Calculated properties

RuSi2TiV (space group Pmc2_1, No. 26) / SG4 / formation energy: -0.7 eV/atom
ZrTi2GeO8 (space group Cmm2), (010) surface, 9.9 Å film / MACE-MPA-0+D3(BJ) (machine-learned potential) / surface energy: 1.2 J/m2
Co4Ir2NiRh (space group P4/mmm, No. 123) / DFT (PBEsol) / density of states within about 0.4 eV of the Fermi level: 1.563 states/eV per atom / spin polarisation near the Fermi level: -6.15 % / largest spin moment on one atom: 0.970 μB
OZr2 (space group Pnnm, No. 58) / HSE06 hybrid DFT / calculated band gap: 0.0 eV
GeSiTi2 (space group Pmmm, No. 47) / DFT-LDA / density of states within about 0.4 eV of the Fermi level: 0.655 states/eV per atom
CuNbO3 (space group R-3) / PET-OMat-S+D3(BJ) (machine-learned potential) / elastic constant C11: 191.0 GPa / elastic constant C12: 156.6 GPa / elastic constant C13: 76.14 GPa / elastic constant C33: 135.9 GPa / elastic constant C44: -2.84 GPa / highest zone-centre vibration of the computed cell: 646.0 cm⁻¹
Au4Ba2MgZn3 (space group P-4m2, No. 115), point defect Va_Ba⁰, 30 atoms per supercell / r²SCAN+D3(BJ) / density of states within about 0.4 eV of the Fermi level: 0.446 states/eV per atom
Mo3N4Ru (space group P-6m2, No. 187) / HSE06 hybrid DFT / density of states within about 0.4 eV of the Fermi level: 0.422 states/eV per atom
NiPd2Sb6(10-10) surface (space group P-31m, No. 162), 11.4 Å thick film / r2SCAN meta-GGA / surface energy: 0.7 J/m2
Mn5MoV4(101) surface (space group P4/mmm, No. 123), 11.2 Å thick film / r²SCAN+rVV10 (remark: doubtful: it includes the strain energy of another functional's geometry) / surface energy: 4.0 J/m2
Ca2AgCu3Sn4 (space group C222), Y substituting for Ca, 1 in 6 / DFT (PBEsol) (remark: doubtful) / density of states within about 0.4 eV of the Fermi level: 0.368 states/eV per atom
CsRbSb2S4 (space group C2), (100) surface, 19.7 Å film / optPBE-vdW (remark: doubtful: it includes the strain energy of another functional's geometry) / surface energy: 0.3 J/m2
Al4B3GaN8 (space group Cm, No. 8), point defect Va_N⁰ (site 5 of 8), 48-atom supercell, elemental reference states / PET-OMat-S (machine-learned potential) / formation energy: 4.0 eV
InGa4AlSb6 (space group Pm) / r2SCAN meta-GGA / lattice constant a: 7.607 Å / lattice constant b: 4.393 Å / lattice constant c: 10.76 Å
PdCrO4 (space group Cmmm), (100) surface, 9.4 Å film / AM05 / net magnetic moment: 0.2 μB/atom
PtS4Sn (space group P-3m1, No. 164), point defect H_i⁰, 36 atoms per supercell / DFT-LDA (remark: doubtful) / net spin moment of the cell: 0.004 μB / largest spin moment on one atom: 0.001 μB
Hg7Se3Te5Zn (space group Cm, No. 8), point defect Va_Hg⁰ (site 4 of 7), 48-atom supercell, elemental reference states / HSE06 hybrid DFT / formation energy: 2.1 eV
Pd2Si2Zr(010) surface (space group Cmc2_1, No. 36), 11.2 Å thick film / r2SCAN meta-GGA / work function: 4.3 eV
Cd3HgSe4 (space group Pmn2_1, No. 31), point defect Tl_Hg, 1 of 4 replaced / HSE06 hybrid DFT / calculated widest gap near the Fermi level: 0.738 eV / calculated gap between filled and empty levels: 0.000 eV
CInSc2 (space group R-3m, No. 166), point defect Sn_In, 1 of 7 replaced / DFT-LDA (remark: doubtful: it includes the strain energy of another functional's geometry) / substitution energy: -0.6 eV
Pd6Al5 (space group C2/m), Cd substituting for Pd (13-fold site), 1 in 18 / HSE06 hybrid DFT (remark: doubtful: a label or description may not fit the structure that was computed) / substitution energy: 1.1 eV
MgCu4Bi (space group F-43m), Sn substituting for Bi, 12.5% Sn / DFT-LDA / density of states within about 0.4 eV of the Fermi level: 0.287 states/eV per atom
CuCdGaS3 (space group Cm) / r²SCAN+SOC (remark: doubtful) / hole mass (harmonic mean over directions): 0.415 m_e
Ca2Pd6Sn (space group P-3m1, No. 164) / PET-MAD-S 1.6 (machine-learned potential) / volume: 19 Å³/atom